DFT results

## GeBi2Te4 [R3m], sheet, 2 layers
rVV10 results
remark: doubtful
work function: 4.47 eV

## Hf2Te3S3, point defect V_Hf^0 (7-fold site) in a sheet, supercell of 32 atoms at an in-plane biaxial strain of +1%
r2SCAN meta-GGA results
work function: 4.84 eV

## TiMoC2 [R-3m], (11-20) surface, 7.6 Å film
r2SCAN meta-GGA results
work function: 3.94 eV

## Li3Mg2 [C2/m], (010) surface, 9.6 Å film
PBEsol+D3(BJ) results
work function: 3.36 eV

## TiZrC (11-20) [R3m], d_slab = 8.0 Å
PW91 results
work function: 2.42 eV

## WNbS3Se [C2/m], sheet, 2 layers thick
PBE+D3(BJ) results
work function: 5.91 eV

## VTiSi4 (110) [F222], d_slab = 8.1 Å
GGA-PBE results
work function: 4.13 eV

## NbTiZr2N4 (010) [C2/m], d_slab = 7.9 Å
GGA-PBE results
work function: 3.06 eV